{"formula": "rock-salt magnesium oxide", "case": "O(i), spin magnetic moments of 0 and 1 μB in charge states 0 and -1, respectively", "xc": "r²SCAN", "remark": "one charge is never the lowest (negative U); this method missed its lab check", "(-1/0) defect level above the top of the valence band [eV]": 4.23, "(-1/0) defect level below the bottom of the conduction band [eV]": 1.46}
{"formula": "OH-terminated m-HfO2(-111) (terminal OH: 2.3 nm⁻², bridging OH: 2.3 nm⁻²)", "case": "surface Hf atom (bonded to 6 O, and to Cl of the adsorbate; 1.5 Å below the adsorbate-free surface's top heavy atom; one of 2 alike) beside reacted SiMe2Cl2 (split into C2H6ClSi (on Hf and O) and Cl (on Hf)), at a coverage of 0.76/nm²", "xc": "r2SCAN ΔSCF on r2SCAN+rVV10 geometries", "remark": "its lab check passed, but had no case like this; its calibration, in a metal, may not carry over; other products may be lower; less sure for a transition metal in a compound", "EB(Hf 4f7/2) (adsorbate-free surface E_vac = 0, calibrated to one experimental line) [eV]": 21.42}
{"formula": "bare Ru(0001)", "case": "surface Ru atom (bonded to 9 Ru, and to C and Hf of the adsorbate; 0.1 Å above the adsorbate-free surface's top heavy atom) beside intact adsorbed HfCp2Cl2, coverage 0.99 per nm²", "xc": "r2SCAN ΔSCF on r2SCAN+rVV10 geometries", "remark": "its lab check passed, but had no case like this; partly dissociated, with a bond stretched by over 18%", "Ru 3d5/2 binding energy (referenced to the Fermi level, calibrated to one measured line) [eV]": 279.65, "Ru 3d5/2 chemical shift referenced to the substrate's own Ru 3d5/2 line [eV]": -0.34, "initial-state part of BE(Ru 3d5/2) − BE(substrate Ru 3d5/2) [eV]": -0.33, "final-state contribution to the Ru 3d5/2 core-level shift relative to the substrate peak [eV]": -0.01}
{"formula": "a free-standing (001) film of 6 cation layers cut from polar orthorhombic (Pca21) Hf0.5Zr0.5O2", "case": "polar axis c, Hf and Zr in alternate planes, with 1 × (OH⁻ added on the positive face and H⁺ added on the negative face) per 26 Å² cell", "xc": "LDA on r2SCAN+rVV10 geometries", "remark": "not checked against measurements; rough, as the bare film leaves this phase", "formation energy per pair of surface charges from the clean film and H2O (negative when energetically favoured) [eV]": -1.429}
{"formula": "β-Si3N4(0001) with 6.0 NH2 and 6.0 NH per nm²", "case": "reaction Ga-N-H* + AlCl3 → Ga-N-AlCl2* + HCl (next cycle's ligand exchange; following N-H* + GaMe3 → N-GaMe2* + CH4 and then N-GaMe2* + NH3 → N-GaMe(NH2)* + CH4 and then N-GaMe(NH2)* + NH3 → N-Ga(NH2)2* + CH4; the grafted Ga is bonded to one N and one NH2 of the surface), 1.50 nm² cell", "xc": "r2SCAN+rVV10", "highest occupied level of the slab relative to the vacuum level before the reaction [eV]": -4.48, "E_LUMO of the slab vs. vacuum (before the step) [eV]": -0.73}
{"formula": "a-SiO2 (4.1 OH/nm²)", "case": "band of the Si-O stretch of OH bonded to Si (mixed with the motion of the slab's own bonds; the lower in wavenumber of 2 such; 4 modes per cell) at the reacting site before the step O-H* + SiMe3(NMe2) → O-SiMe2(NMe2)* + CH4, 1.5 nm² supercell", "xc": "rev-vdW-DF2", "remark": "one small patch, and a learned potential made the glass", "mean bond length ⟨r⟩ of the stretching bonds [Å]": 1.635}
{"formula": "O-vacancy defect near the interface of an amorphous La2O3 film on amorphous HfO2", "case": "distance to interface 1 = 0.5 Å, in a-HfO2, nearest neighbors 2 × Hf, 2 × La", "xc": "HSE", "remark": "one site in one model; a lower structure may be missing; this method missed its lab check", "effective correlation energy U for defect charge q = +1 [eV]": 0.05}
{"formula": "the transition state of the gas-phase protolysis SiCl(CH3)(OCH3)2 + CH3OH → SiCl(OCH3)3 + CH4", "case": "singlet path", "xc": "ωB97X-D3(BJ)", "distance between the Si and C atoms of the bond being broken [Å]": 2.12, "Si-C Mayer bond order (breaking bond)": 0.75, "distance between the H and O atoms of the bond being broken [Å]": 1.15, "H-O Mayer bond order (breaking bond)": 0.49, "Si···O separation in the nascent bond [Å]": 1.80, "MBO(Si···O) for the bond being formed": 0.73}
{"formula": "HCOOH* → CHOH* + O* on Ir(211) precovered with 1.6 hfac nm⁻²", "case": "1.82 nm² cell, hfac: hexafluoroacetylacetonate", "xc": "optB88-vdW//rev-vdW-DF2", "remark": "the same calculation in rev-vdW-DF2 missed its lab check on clean surfaces' barriers", "intrinsic activation energy of the surface step, from the adsorbed reactant [eV]": 0.95, "reverse Ea relative to isolated adsorbed products [eV]": 1.00}
{"formula": "cubic Y2O3", "sg": "Ia-3", "case": "F on O's site, net spin 1 μB at charge 0 and 0 μB at charge -1, in a metastable form at charge -1", "xc": "r²SCAN", "remark": "a lower electronic state was found; one charge would lose its carrier to a band; such barriers missed their lab check, and real ones can be far lower", "Eb,n (classical, CC diagram, q = 0 before capture) [eV]": 0.23, "Eb (Marcus), electron capture, q = 0 [eV]": 0.23}
{"formula": "unfunctionalized (0001) face of hexagonal La2O3", "case": "C atom (in C2H5S; bonded to 2 H, C and S) of reacted EtSH (split into C2H5S (on La) and H (on O)), at a coverage of 0.83/nm²", "xc": "r2SCAN+rVV10", "remark": "other products may be lower", "r(C-H) [Å]": 1.09, "d_C-C [Å]": 1.52, "r(C-S) [Å]": 1.83, "height above the topmost non-hydrogen atom of the adsorbate-free surface [Å]": 3.3}
{"formula": "Ta-terminated (0001) face of θ-TaN", "case": "ordered monolayer of the phosphonic acid C4H11O3P (R-PO(OH)2 → RPO3H* + ½ H2, R = butyl), packing density 4.48 molecules/nm², 1 per supercell", "xc": "BEEF-vdW on rev-vdW-DF2 geometries", "remark": "this kind of calculation missed its lab check; such changes were mostly too negative; its size may be too small, as electrons may leak into the layer", "work function shift relative to the uncoated surface [eV]": -3.39}
{"formula": "a-GaZnO (Ga:Zn = 1:2)", "case": "Zn atom (bonded to 3 O and 1 H; to 4 O without the defect; 1.69 Å from the defect) at an O vacancy holding two H (charge +2; as one H on metal and a hydroxyl; the missing O was bonded to 4 Zn; nearest metals Zn at 1.8 Å, Zn at 1.9 Å, Zn at 2.1 Å, Zn at 2.4 Å and Zn at 3.4 Å)", "xc": "LAK on r2SCAN geometries", "remark": "such values missed their lab check; a learned potential made the glass", "electric quadrupole interaction constant C_Q(⁶⁷Zn) [MHz]": 16.9}
{"formula": "reaction TaF4(OH)(g) → TaF3(OH)(g) + F(g)", "xc": "CCSD(T)//ωB97X-D3(BJ)", "remark": "not checked against measurements", "bond dissociation energy (BDE) at 0 K [eV]": 6.04}
{"formula": "gas-phase protolysis WH2Cp2 + CH3CH2OH → WH2(CH3CH2O)Cp + CpH", "xc": "transition-state theory with Eckart tunneling on r2SCAN-D4//ωB97X-D3(BJ)", "remark": "the same calculation in ωB97M-V missed its lab check on rates; part of the path wasn't followed, so the barrier may be higher", "log10(k∞/cm³ molecule⁻¹ s⁻¹) at 100 °C": -31.2, "log10(k∞/cm³ molecule⁻¹ s⁻¹) at 200 °C": -27.8, "log10(k∞/cm³ molecule⁻¹ s⁻¹) at 300 °C": -25.6, "log10(k∞/cm³ molecule⁻¹ s⁻¹) at 400 °C": -24.0}
{"formula": "F on N's site with added H near the interface of Al2O3 on GaN(0001)", "case": "0.4 Å into the GaN from interface 1, the Ga face, (0001), of GaN against Al2O3", "xc": "HISS", "remark": "one site in one model; the same calculation in HSE06 missed its lab check", "ε(+3/+1) − E_VBM, GaN [eV]": 1.97}
{"formula": "wurtzite GaN", "sg": "P63mc", "case": "B on Ga's site next to interstitial Be, charge 0, C1 but nearly Cs symmetry, local vibrational mode: the 3rd highest of 13", "xc": "r²SCAN", "proportion of the vibrational mode's kinetic energy localised on the beryllium of the defect": 0.66, "mode kinetic energy fraction on N at 1.43 Å from the defect's B": 0.21, "mode kinetic energy fraction on N at 1.65 Å from the defect's Be": 0.06, "proportion of the vibrational mode's kinetic energy localised on the boron of the defect": 0.03, "angle of the mode eigenvector to the crystallographic c axis at the defect's beryllium atom [°]": 85}
{"formula": "a Si dangling bond (backed by two Ge and one Si) near the interface of HfO2/SiO2 on Si0.75Ge0.25(001) strained to Si", "case": "0.6 Å into the Si0.75Ge0.25 from interface 4, the lower (001) face of Si0.75Ge0.25 against SiO2, total charge 0, reaction: Si-F → bare Si + F in a nearby bond", "xc": "HISS", "remark": "one path at one site in one model; more than one step, with one saddle converged; not checked against measurements", "ΔE‡ (forward) [eV]": 2.72, "reverse reaction barrier [eV]": 0.71}
{"formula": "thermal ALD of Ni2Al3 on Al-terminated Ni2Al3(10-11) from Ni(CH2CHCH2)Cp, then Al(N(CH3)2)3, then H2", "case": "doses: 10 Pa for 2 s then 100 Pa for 10 s then 100 Pa for 10 s, with 5 s purges", "xc": "a mean-field microkinetic model on optB88-vdW//rev-vdW-DF2 (worse than guessing on published processes)", "remark": "this model missed its lab check; growth from the precursor alone may be false; the model has no sink for the precursor's carbon, so any that stays limits growth; no growth of Ni2Al3, with solid C favoured; that may be false, as this functional puts deposition too far uphill; not yet steady", "net per-cycle Al growth at 200 °C [atoms/nm²]": 0.00, "net per-cycle Ni growth at 200 °C [atoms/nm²]": 0.033}
{"formula": "Si-site Al near the boundary between SiO2 and polar-face 4H-SiC", "case": "4H-SiC(0001) Si face against SiO2, interface 1, 3.2 Å into the 4H-SiC, 4 C nearest neighbours", "xc": "HSE", "remark": "one site in one model; a charge may be bound only by the small cell; this method missed its lab check", "0/-1 trap level above the valence band edge of 4H-SiC [eV]": 0.17, "0/-1 transition level below the CBM of 4H-SiC [eV]": 2.96, "0/-1 CTL referenced to the VBM of amorphous SiO2 [eV]": 2.31, "(0/-1) charge transition level below the CBM of amorphous SiO2 [eV]": 5.16}
{"formula": "(2×1) Si(100) with one fluorine atom chemisorbed on each atom of the surface dimers", "case": "etch step (*Si)2(*SiF)SiF → the surface without it + SiF2(g) (SiF2 leaving, with its neighbour's F; doped with P; P in place of a subsurface Si, two bonds from the site), 1.18 nm² supercell", "xc": "transition-state theory on RPBE//r2SCAN+rVV10", "remark": "r2SCAN+rVV10 missed its lab check on barriers; a state is metallic, and so sensitive to the k-mesh; for the first to leave a perfect terrace; for very heavy doping, and the dopant's effect is uncertain by about 0.1 eV; the saddle may be that of another motion", "decadic logarithm of the rate coefficient in s⁻¹ for passage over the barrier at 25 °C": -39.3, "decadic logarithm of the rate coefficient in s⁻¹ for passage over the barrier at 250 °C": -15.5, "decadic logarithm of the rate coefficient in s⁻¹ for passage over the barrier at 600 °C": -2.8}
{"formula": "O-vacancy defect near the interface of an amorphous HfO2 film on amorphous In2O3", "case": "3.7 Å from interface 1 in a-In2O3, coordinated by 3 In", "xc": "HSE", "remark": "one site in one model; one charge is only metastable; the glass itself may hold the carrier; a lower structure may be missing; this method missed its lab check", "+2/+1 CTL referenced to the VBM of amorphous In2O3 [eV]": 2.46, "(+2/+1) charge transition level below the CBM of amorphous In2O3 [eV]": -0.42, "+2/+1 CTL referenced to the VBM of amorphous HfO2 [eV]": 2.70, "(+2/+1) charge transition level below the CBM of amorphous HfO2 [eV]": 2.86, "+2/0 CTL referenced to the VBM of amorphous In2O3 [eV]": 2.07, "(+2/0) charge transition level below the CBM of amorphous In2O3 [eV]": -0.03}
{"formula": "short-circuited TiN(111)/Pca2_1-Hf0.5Zr0.5O2(001)/TiN(111) heterostructure with each electrode terminated by its Ti plane", "case": "8 cation planes thick, ordered alloy, rock-salt TiN strained to fit the film, abrupt single-domain model, polarization counted from cubic fluorite, polarized from bottom to top, with one added H atom between cation planes 4 and 5 from the bottom, one per 79 Å², neutral cell, planes counted from the interface that the polarization points away from", "xc": "r2SCAN+rVV10", "remark": "not checked against measurements; the film became distorted at an interface", "Fermi-level density of states of cation layer 1 [per eV per cation]": 0.24, "Fermi-level density of states of cation layer 2 [per eV per cation]": 0.018, "Fermi-level density of states of cation layer 3 [per eV per cation]": 0.0038, "Fermi-level density of states of cation layer 4 [per eV per cation]": 0.0034, "Fermi-level density of states of cation layer 5 [per eV per cation]": 0.012, "Fermi-level density of states of cation layer 6 [per eV per cation]": 0.069}
{"formula": "boron phosphide (BP)", "sg": "#216", "case": "(1 1 1) surface, slab thickness 18.3 Å, cut between planes spaced 1.96 Å, one surface B-terminated and the opposite P-terminated, 3.21 Å × 5.55 Å reconstructed cell", "xc": "r²SCAN", "remark": "may depend on the slab's thickness", "work function (on the side cut with B outermost) [eV]": 5.2, "work function (on the side cut with P outermost) [eV]": 5.5}
{"formula": "a-InGaO (In:Ga = 2:1)", "case": "Ga atom (bonded to 5 O; 2.40 Å from the defect) at interstitial H (charge -1; as a hydroxyl; nearest metals Ga at 2.4 Å, In at 2.5 Å, In at 2.7 Å, In at 2.9 Å and In at 3.0 Å)", "xc": "HSE06 on r2SCAN geometries", "remark": "such values missed their lab check; a learned potential made the glass; the structure isn't a minimum in HSE06; it may ionize in a larger cell; metals trap two of the electrons, and in HSE06 such forms are almost never as stable as charge +1", "⁷¹Ga quadrupole coupling constant (C_Q) [MHz]": 13.3}
{"formula": "hydroxylated wurtzite ZnO(10-10), with 3.0 terminal OH, 3.0 bridging OH and 3.0 H2O per nm² of surface", "case": "C atom (in C3H9Si; bonded to 3 H and Si; one of 3 alike) of the adsorbed product of the step O-H* + SiMe3(NMe2) → O-SiMe3* + HNMe2, at a coverage of 0.75/nm²", "xc": "r2SCAN+rVV10", "remark": "the product may have lower forms", "r(C-H) [Å]": 1.09, "r(C-Si) [Å]": 1.87, "height above the topmost non-hydrogen atom of the adsorbate-free surface [Å]": 2.2}
{"formula": "the reaction Al(CH3)3Cl* → Al(CH3)2Cl* + CH3* on Mo(321)", "xc": "harmonic transition-state theory on optB88-vdW//rev-vdW-DF2", "remark": "the same calculation in rev-vdW-DF2 missed its lab check on barriers; no saddle, as the path falls straight to the products; further bonds break past the saddle", "log10 of the forward rate constant in s⁻¹ at 200 °C": 11.5, "log10 of the forward rate constant in s⁻¹ at 300 °C": 11.6, "log10 of the forward rate constant in s⁻¹ at 400 °C": 11.6, "log10 of the reverse rate constant in s⁻¹ at 300 °C, per site at unit coverages": -0.5}
{"formula": "Br atom transfer from adsorbed SiBrN(CH3)2 to the Si-terminated Mo5Si3(110) surface, leaving SiN(CH3)2*", "xc": "optB88-vdW//rev-vdW-DF2", "remark": "the same calculation in rev-vdW-DF2 missed its lab check", "intrinsic activation energy of the surface step, from the adsorbed reactant [eV]": 0.37}
{"formula": "gaseous BMe3(NH3)", "case": "name: amminetrimethylboron", "xc": "binary-encounter-Bethe (BEB) theory on G0W0 levels//ωB97X-D3(BJ)", "remark": "not checked against measurements", "ionization rate constant Kiz for Maxwellian electrons at Te = 2 eV [m³/s]": 3.9e-16, "ionization rate constant Kiz for Maxwellian electrons at Te = 3 eV [m³/s]": 3.3e-15, "ionization rate constant Kiz for Maxwellian electrons at Te = 5 eV [m³/s]": 2.2e-14, "ionization rate constant Kiz for Maxwellian electrons at Te = 10 eV [m³/s]": 1.1e-13}
{"formula": "amorphous InGaZnO_x (In/Ga/Zn molar ratio 2/1/2)", "case": "Ga atom (bonded to 4 O; 3.88 Å from the defect) at interstitial H (charge +1; as a hydroxyl; nearest metals Zn at 2.5 Å, In at 2.7 Å, Zn at 2.7 Å, In at 2.8 Å and In at 3.5 Å)", "xc": "HSE06 on r2SCAN geometries", "remark": "such values missed their lab check; a learned potential made the glass; includes a lasting rearrangement of the glass", "⁷¹Ga quadrupole coupling constant (C_Q) [MHz]": -12.5}
{"formula": "Sn substituting for Al at the (112)[1-10] symmetric tilt grain boundary in θ-CuAl2", "case": "1.21 solute atoms per nm²", "xc": "r2SCAN + Landauer transport", "remark": "this method missed its lab check on pure metals' clean boundaries; may include another fault beside the boundary; a lower structure may exist; may not be converged", "solute-induced increase in specific grain boundary resistance [fΩ m²]": 0.012, "specific resistance [fΩ m²]": 0.600, "mean electron reflectance [%]": 37.4, "ballistic Landauer conductance per unit area [×10¹⁵ S/m²]": 0.6230}
{"formula": "reaction Co(iPr-amd)2(g) + 12 HCOOH(g) → Co(s) + 4 HCN(g) + 24 CO(g) + 27 H2(g)", "case": "iPr-amd: N,N'-diisopropylacetamidinate", "xc": "RPBE//rev-vdW-DF2", "remark": "this method missed its lab check, putting depositions too far uphill", "reaction energy (electronic) [eV]": 33.97, "Gibbs free energy change at 200 °C for gaseous reactants and products each at 1 bar [eV]": -0.97, "Gibbs free energy change at 300 °C for gaseous reactants and products each at 1 bar [eV]": -6.78, "Gibbs free energy change at 400 °C for gaseous reactants and products each at 1 bar [eV]": -12.62}